{"formula": "hexagonal ordered CaCuAs0.5Sb0.5", "sg": "P-6m2", "case": "neutral Cu vacancy (V_{Cu}) (next to 3 Sb), cell size N_atoms = 24", "xc": "optB88-vdW", "remark": "doubtful: the average over energy may be far from the value at the Fermi level itself, and can even change the other way", "DOS within ~0.4 eV of EF [states/eV per atom]": 0.130}
{"formula": "cubic RhPdCuAl intermetallic", "sg": "F-43m", "case": "neutral Cu-on-Al antisite (Cu_{Al}), cell size N_atoms = 32", "xc": "r2SCAN", "DOS within ~0.4 eV of EF [states/eV per atom]": 0.506}
{"formula": "Ni2Cu5Al", "sg": "Pbam", "xc": "HSE06", "DOS within ~0.4 eV of EF [states/eV per atom]": 0.240}
{"formula": "B2 ruthenium monoaluminide", "xc": "HSE06", "DOS within ~0.4 eV of EF [states/eV per atom]": 0.588}
{"formula": "tetragonal tantalum niobium antimonide Ta2NbSb", "sg": "P42/mmc", "xc": "OFR2", "DOS within ~0.4 eV of EF [states/eV per atom]": 0.574}
{"formula": "hexagonal ordered Zr2CTe0.5Se0.5", "sg": "P-6m2", "case": "Sn incorporated on the Zr sublattice (Sn_{Zr}) (site 1 of 2), site fraction 1/16", "xc": "HSE06", "DOS within ~0.4 eV of EF [states/eV per atom]": 0.231}
{"formula": "tetragonal barium palladium zinc arsenide Ba2Pd4ZnAs3", "sg": "P-4m2", "case": "Cu incorporated on the Pd sublattice (Cu_{Pd}) (site 2 of 3), site fraction 1/16", "xc": "PBEsol", "DOS within ~0.4 eV of EF [states/eV per atom]": 0.475}
{"formula": "cubic zirconium cobalt germanide Zr4Co7Ge6", "sg": "Im-3m", "xc": "LDA", "DOS within ~0.4 eV of EF [states/eV per atom]": 0.565}